Computed values

Calculations on the reaction HCl* → Cl* + H* on Si-terminated Mo5Si3(110) with RPBE//rev-vdW-DF2 (remark: not checked against measurements) yield a reaction energy (each species adsorbed separately) of -1.59 eV.
With r²SCAN+rVV10 on r²SCAN geometries, we obtain for cleavage along the (100) plane of In (I4/mmm, #139) (body-centred tetragonal structure, cut between atomic planes 1.61 Å apart) (remark: not checked against measurements; in r2SCAN the structure is unstable, or nearly so, even before it's strained) a relaxed work of separation (both faces together, in the 1×1 cell) of 1.078 J/m², a rigid work of separation (both faces together, unrelaxed) of 1.128 J/m² and a peak traction (in rigid separation, estimated at r2SCAN's peak opening) of 4.76 GPa.
With PBEsol on HSE06 geometries, we obtain for a substitutional yttrium impurity at the aluminum site in α-Al₂O₃ (charge +1, spin 1/2, about C1 symmetry, nucleus: O with 3 Al at 1.88 to 1.99 Å, with the most spin) an isotropic ¹⁷O hyperfine coupling a of -21.3 MHz, an axial ¹⁷O hyperfine coupling b (A∥ = a + 2b) of -71.8 MHz, a quadrupole coupling eQVzz/h of ¹⁷O of -6.77 MHz and a net spin on the atom (in its Voronoi cell) of 0.453 electrons.
Calculations on a substitutional zirconium impurity at the silicon site in β-Si₃N₄ (charge -1, spin 1/2, about Cs symmetry, nucleus: Si with 4 N at 1.66 to 1.77 Å, 2.94 Å from the atom with the most spin) with PBEsol on HSE06 geometries (remark: the isotropic part lacks core polarization) yield an isotropic ²⁹Si hyperfine coupling a of -28.7 MHz and an axial ²⁹Si hyperfine coupling b (A∥ = a + 2b) of -0.96 MHz.
Calculations on the gas-phase dissociation Ru(CO)4(NMe3)⁺ → Ru(CO)3(NMe3) + CO⁺ with ωB97M-V//ωB97X-D3(BJ) (remark: not checked against measurements) yield a dissociation energy at 0 K of 8.82 eV.
With PBE0-D3(BJ)/SMD//B3LYP-D4, we obtain for the aqueous hydrolysis of the Si-O bond of Si(NH₂)(OH)₂-OSiH₃ (SiON cluster model) assisted by H₃PO₄ (3 further explicit waters, etchant at 1 mol/L, associative path) (remark: this method missed its lab check) a Gibbs energy of the reactant complex relative to the separated reactants (25 °C) of -9.5 kJ/mol, a Gibbs energy of the first transition state relative to the separated reactants (Si-O forms, 25 °C) of 11.8 kJ/mol, a Gibbs energy of the first intermediate relative to the separated reactants (adduct, 25 °C) of 2.6 kJ/mol, a Gibbs energy of the second intermediate relative to the separated reactants (adduct, 25 °C) of -6.6 kJ/mol, a Gibbs energy of the third intermediate relative to the separated reactants (adduct, 25 °C) of 15.2 kJ/mol and a Gibbs energy of the fourth transition state relative to the separated reactants (Si-O breaks, 25 °C) of 36.2 kJ/mol.
Calculations on a free-standing 1.07 nm thick (0001) film of Ru (P63/mmc) (5 atomic layers, with 7.9 N atoms/nm² adsorbed in an ordered layer on the top face, 300 K, current along [11-20]) with r²SCAN (remark: not checked against measurements) yield a ballistic conductance per width (Fermi level shifted by -0.2 eV) of 16.4 G₀/nm, a ballistic conductance per width (Fermi level shifted by -0.1 eV) of 16.5 G₀/nm, a ballistic conductance per width (Fermi level shifted by +0.1 eV) of 16.5 G₀/nm and a ballistic conductance per width (Fermi level shifted by +0.2 eV) of 17.3 G₀/nm.
With ωB97M-V/SMD//B3LYP-D4 with no outer waters, we obtain for [CrO₂(OH)₂] dissolved in water (tetrahedral, singlet) an intrinsic atomic orbital charge on Cr of 1.50 e, a mean intrinsic atomic orbital charge per hydroxide ligand of -0.29 e, a mean intrinsic atomic orbital charge per oxo ligand of -0.46 e and an intrinsic atomic orbital charge on the most positive H of 0.434 e.
With HSE06 on r²SCAN+rVV10 geometries, we obtain for La in place of Hf paired with a vacancy of O at the 180° domain wall on (100) in polar orthorhombic (Pca21) Hf0.5Zr0.5O2 (with the tetragonal pattern reversed and the polar layers in register, cations ordered in planes that alternate along c, charge +1, defect at (0, 0, 0) and (0.25, -0.25, 0.25) of the non-polar parent's cell, 3-fold O site, one defect per 51 Å² of wall) (remark: not checked against measurements; the defect changes its form as the wall passes; the defect's form is only metastable; uncorrected for its images' field, which can attract the wall) a size of its energy difference between the two domains of 0.009 eV.
Calculations on interstitial P in cubic Sc2O3 (Ia-3) with r²SCAN (remark: the guest may have taken a host atom's site) yield a Bader charge of the P atom (defect charge -3) of -1.44 e.
With r²SCAN on r²SCAN+rVV10 geometries, we obtain for a freestanding (100)-oriented brookite (Pbca) TiO₂ film 6 cation layers thick (indexed on a 9.2 × 5.4 × 5.1 Å cell, with 3 H2O taken up on each face per 28 Å² cell) (remark: the same calculation in r2SCAN+rVV10 missed its lab check) a surface energy (mean of both faces, relative to the crystal and free H2O at 0 K) of -0.6 J/m² and an energy change from the bare film (per H2O taken up, negative if favorable) of -0.991 eV.
With CCSD(T)//ωB97X-D3(BJ), we obtain for the gas-phase dissociative ionization e⁻ + Se(SiMe3)Cl → Se(SiMe3)⁺ + Cl + 2 e⁻ (remark: not checked against measurements) a thermochemical threshold energy at 0 K of 11.06 eV.
With LDA, we obtain for wurtzite AlN with Mg on 12.5% of the cation sites and Ti on 12.5% of the cation sites (stress-free, one quasi-random Al36Mg6Ti6N48 cell, uniform polarization reversal through the layered hexagonal structure) (remark: the same calculation in r2SCAN+rVV10 missed its lab check; real films switch at far lower fields) an intrinsic coercive field from the path's steepest slope (forward) of 13.5 MV/cm and an intrinsic coercive field from the path's steepest slope (backward) of 13.7 MV/cm.
Calculations on Al at the Mo/SiO₂ coincidence phase boundary, (110) plane of Mo against the O-terminated (0001) plane of α-quartz SiO₂ (one solute atom per 1.19 nm², matched at 17:6 surface cells, rotated by 4.7°, SiO2 strained by -0.9% and -4.3%) with RPBE (remark: the same calculation in r2SCAN missed its lab check; an idealized interface, with no sites tried inside the SiO2; the partner has distorted; the conductor would break within itself first; the fracture surfaces are metastable; the bare oxygen-rich face may have a lower form) yield a Rice-Wang change in the work of separation per solute atom (negative if embrittling) (solute on the Mo fracture surface) of -0.17 eV.
Calculations on the O vacancy in MgO (neutral) with PBEsol (partly with r²SCAN force constants) + T-matrix and Boltzmann transport (remark: the same calculation in r2SCAN missed its lab check; the change in the bonds probably reaches beyond the atoms calculated; a lower structure may have been missed; this charge state may not be the stable one) yield a threshold defect concentration (lowering the lattice thermal conductivity at 300 K by 10%) of 1.4e+20 cm⁻³.
Calculations on a substitutional tin impurity at the indium site in InP (charge +1, no free-carrier scattering, 1e20 defects/cm³) with PBEsol (partly with r²SCAN force constants) + T-matrix and Boltzmann transport (remark: the same calculation in r2SCAN missed its lab check on dopants that give free carriers; the defect's scattering is probably a little low) yield a lattice thermal conductivity at 200 K of 69.2 W/(m K), a lattice thermal conductivity at 400 K of 29.4 W/(m K) and a lattice thermal conductivity at 600 K of 16.9 W/(m K).
With CCSD(T)//ωB97X-D3(BJ), we obtain for the reaction BH₃(PH₃)(g) → BH₂(PH₃)(g) + H(g) (remark: not checked against measurements) a bond dissociation energy at 0 K of 3.91 eV.
With transition-state theory on r²SCAN+rVV10, we obtain for Mo(CO)6 adsorbed on a full inhibitor layer of 2,2,6,6-tetramethyl-3,5-heptanedione (enol) (bound by Hthd → C11H19O2* + ½ H2; 1.3 per nm²) on clean (110) facet of Mo (1.54 nm² cell, gas at 10 Pa) (remark: not checked against measurements; it binds more strongly between the inhibitors; with estimated vibrations) a log10 of the equilibrium fractional coverage by the intact molecule, ignoring reactions (250 °C) of -9.5.
With GGA-PBEsol, we obtain for polar orthorhombic (Pca21) Hf0.5Zr0.5O2 with La on 12.5% of the cation sites and Nb on 12.5% of the cation sites (stress-free, one quasi-random Hf12Zr12La4Nb4O64 cell, single domain, axis 1 the long one and 3 along the polarization as counted from fluorite) (remark: not checked against measurements; uncertain, as one strain is very soft; linear only in small strains) a piezoelectric constant d33 of -19.4 pm/V, a piezoelectric constant d31 of -28.6 pm/V, a piezoelectric constant d32 of 3.2 pm/V, a piezoelectric constant d15 of -3.9 pm/V and a piezoelectric constant d24 of 22.2 pm/V.
Calculations on a PKA on the As sublattice of GaAs (F4̄3m, #216) (bonded to 4 Ga, 144-atom cell at 0 K, kicked along [0.32 -0.48 1], 26° from pointing at a bonded neighbour, on a line that passes 1.1 Å from the Ga atom 2.2 Å ahead, one trajectory after a recoil of 17.2 eV) with r²SCAN (remark: not checked against measurements) yield a potential energy over the perfect crystal's (at the trajectory's highest frame) of 14.29 eV.
Calculations on an ordered monolayer of the phosphonic acid C4H11O3P (R-PO(OH)2 → RPO3H* + ½ H2, R = butyl) on clean Ta(110) single-crystal surface (5.21 molecules per nm², 2 per cell) with BEEF-vdW on rev-vdW-DF2 geometries (remark: this kind of calculation missed its lab check; such changes were mostly too negative; a proton has passed between the heads, so the equation gives their average form) yield a change in work function on coating of -2.65 eV.
With CCSD(T)//ωB97X-D3(BJ), we obtain for gas-phase Ga(OH)₂⁺ production via e⁻ + Ga(OH)₃ → Ga(OH)₂⁺ + OH + 2e⁻ (remark: not checked against measurements) a thermochemical threshold energy at 0 K of 12.22 eV.
With r²SCAN-D4//ωB97X-D3(BJ), we obtain for gaseous IrCp(cod) (name: (1,5-cyclooctadiene)(cyclopentadienyl)iridium) (remark: not checked against measurements; the ion is at best metastable) an adiabatic electron affinity of -0.50 eV and an anion vertical detachment energy of 0.37 eV.
With transition-state theory on optB88-vdW//r²SCAN+rVV10, we obtain for tetrakis(dimethylamido)zirconium adsorbed on a full inhibitor layer of acetic acid (bound by AcOH → C2H3O2* + ½ H2; 5.6 per nm²) on clean (100)-oriented TiN surface (1.78 nm² cell) (remark: not checked against measurements; its electronic state is in doubt; with estimated vibrations) a log10 of the rate constant of molecular desorption in s⁻¹ (150 °C) of 12.2.